Within r2SCAN+D3(BJ)-ATM, NaPtPS4 in #140 is found to have a mean atomic volume of 22.9 Å³/atom. ordered Mg0.75Zn0.25Se in #166 (at 5 GPa) was studied in PBEsol, where its mean atomic volume equals 18.5 Å³/atom.